Calculated properties

[optPBE-vdW] H2Pb2SOI2 (space group Cm, #8) (remark: doubtful: the cell and its end members may not have kept one structure): ΔE_mix vs. C2/m HPbOI and C2/m HPbSI = 38.80 meV per atom